{"compound": "molybdenum platinum carbide Mo2PtC", "space_group": "P-3m1, No. 164", "system": "nitrogen replacing carbon, site fraction 1/9", "method": "PBEsol", "ΔE_sub [eV]": -0.52}
{"compound": "PtPd5 intermetallic", "space_group": "C2/m, No. 12", "system": "(010) surface, t_film = 16.5 Å", "method": "HSE06", "electronic density of states near the Fermi level (within about 0.2 eV) [states/eV per atom]": 1.304}